compound; case; theory; remark; ionization potential [eV]
MoWTe4; free-standing 2D crystal; HSE03; -; 5.00
Pt2TiS2Se4; free-standing 2D crystal, uniaxial strain εxx = +1%, x ∥ shortest lattice vector; LDA; doubtful; 5.86
MoWS4; free-standing 2D crystal, with the lattice vectors of WMoSe4; PBE; -; 5.61
Sn2HfS4Se2; free-standing 2D crystal, biaxial strain ε∥ = +2.4%; HSE06@PBE; doubtful; 7.04
MoWO6; free-standing 2D crystal; PBEsol; doubtful; 8.21
Mo3S4Se2; free-standing 2D crystal, biaxial strain ε∥ = +0.5%; LDA; doubtful; 6.24
BiAs2SbSe3Te3; sheet; LDA; doubtful; 5.52
CPH6F; free-standing 2D crystal; TPSS; doubtful; 6.68
WSSe; free-standing 2D crystal; LDA; doubtful; 6.01
MoO3; free-standing 2D crystal; PBEsol; -; 8.47
InGaSSe; sheet; PBEsol; doubtful; 5.81
Ga3TeSeS; free-standing 2D crystal; LDA; -; 5.75
GeBiSbS4; sheet; PBE; doubtful; 5.89
SnSSe; sheet, on the lattice of TiSSe; PBE; doubtful; 5.22
GaInSe2; free-standing 2D crystal; HSE06@PBE; doubtful; 6.29
ScTeCl; free-standing 2D crystal; r2SCAN; doubtful; 5.00